First-principles data

At the SCAN level, Rb$_2$K$_2$MgBi$_2$ intermetallic (space group R$\bar{3}$m) (same cell size and shape as Rb$_2$K$_2$CdBi$_2$) shows an electron band mass of 0.17 mₑ.
According to AM05, cubic strontium stannate ((111)-plane biaxial strain: +3%) has an electron band mass of 0.17 mₑ.
According to DFT (LDA), the cesium beryllium arsenide CsBe$_4$As$_3$ (space group P4/mmm) has an electron band mass of 0.34 mₑ.
At the HSE06+D3 level, arsenic pentachloride (AsCl$_5$) (space group P6$_3$/mmc) (same cell size and shape as SbCl$_5$) shows an electron band mass of 0.71 mₑ.
At the AM05 level, K2CdSnI6 (space group R3) shows an electron band mass of 0.36 mₑ.
At the DFT-r2SCAN level, the barium hafnium zirconium oxide Ba$_6$HfZr$_3$O$_{14}$ (space group Amm2) shows an electron band mass of 0.55 mₑ.
At the HISS level, thiourea (CH$_4$N$_2$S) phase VI (under 1.5 GPa) (remark: doubtful: the result may have an error that comes from the set-up or the analysis) shows an electron band mass of 1.66 mₑ.
According to OFR2, selenium trioxide (SeO$_3$) (space group Cmcm) (under 1 GPa) has an electron band mass of 0.65 mₑ.
According to DFT (LDA), Bi$_2$Se$_2$S (space group R3m) (remark: doubtful: the gap is so narrow that the bands may be inverted) has an electron band mass of 0.20 mₑ.
At the DFT-r2SCAN level, the barium lead selenide BaPb$_4$Se$_5$ (space group Immm) (remark: doubtful) shows an electron band mass of 0.35 mₑ.
At the rVV10 level, n-butane (C$_4$H$_{10}$) (under 1 GPa) (remark: doubtful) shows an electron band mass of 1.75 mₑ.
At the DFT-HSE06 level, MgZrN2 (space group I41/amd) shows an electron band mass of 0.27 mₑ.
At the DFT-PBEsol level, the copper strontium selenide Cu$_2$SrSe$_2$ (space group P$\bar{3}$m1) shows an electron band mass of 0.08 mₑ.
According to DFT-HSE06, Rb$_2$SiAsP (space group Ima2) (same cell size and shape as K$_2$SiAsP) has an electron band mass of 0.65 mₑ.
According to DFT-r2SCAN, Bi$_2$ScO$_4$Cl (space group P4/mmm) has an electron band mass of 0.28 mₑ.
At the vdW-DF2 level, the cesium chromium oxide Cs$_3$CrO$_8$ (space group I$\bar{4}$2m) shows an electron band mass of 4.58 mₑ.
At the DFT-PBEsol level, Ba2LaSbO6 (space group Fm-3m) shows an electron band mass of 0.45 mₑ.
At the DFT (LDA) level, C$_5$H$_9$Br$_4$Hg$_2$NO$_2$ (space group P1) shows an electron band mass of 0.78 mₑ.
At the HSE06+D3 level, C$_8$H$_6$Se$_2$ (space group P2$_1$/c) (remark: doubtful: the result may have an error that comes from the set-up or the analysis) shows an electron band mass of 2.79 mₑ.
According to HSE06+D3, C2H6Se6 (space group P21/c) has an electron band mass of 1.79 mₑ.
According to SCAN+rVV10, 3R-AgInO$_2$ (under +1.12% shear between [1$\bar{1}$00] and [11$\bar{2}$0]) has an electron band mass of 0.31 mₑ.
According to GLLB-SC, the yttrium tungsten sulfide Y$_6$WS$_{12}$ (space group R$\bar{3}$) ((0001)-plane biaxial strain: -2.4%) has an electron band mass of 0.84 mₑ.
According to rev-vdW-DF2, GaSeBr$_7$ (space group Pc) (uniaxial strain ε = +2% along [100]) has an electron band mass of 2.17 mₑ.
According to r²SCAN+rVV10, zirconium molybdate (ZrMo$_2$O$_8$) (space group P$\bar{3}$m1) (uniaxial strain ε = -2% along [11$\bar{2}$0]) (remark: doubtful) has an electron band mass of 0.88 mₑ.
According to DFT-HSE06, Mg$_2$Na$_2$AsP (space group P$\bar{4}$m2) (same cell size and shape as Na$_2$Cd$_2$AsP) has an electron band mass of 0.13 mₑ.
According to DFT-PBEsol, Al4Te3O3 (space group Cm) has an electron band mass of 0.30 mₑ.
At the DFT-r2SCAN level, NaCaPbNbO6 (space group F-43m) (on the lattice of NaSrPbNbO6) shows an electron band mass of 0.29 mₑ.
At the DFT-r2SCAN level, MgY2SiO6 (space group R-3) shows an electron band mass of 1.24 mₑ.
According to rSCAN, GaCuSi$_2$O$_6$ (space group R3) ((0001)-plane biaxial strain: -1%) has an electron band mass of 0.38 mₑ.
At the DFT-HSE06 level, Al5GaInP7 (space group #160) (+2% biaxial strain parallel to (0001), zero out-of-plane strain) shows an electron band mass of 0.34 mₑ.
According to DFT (LDA), cubic BaZrO3 (space group Pm-3m) (-1% biaxial strain in the (110) plane) has an electron band mass of 0.48 mₑ.
According to DFT-HSE06, Zn$_2$SbPO$_6$ (space group Cmcm) has an electron band mass of 0.82 mₑ.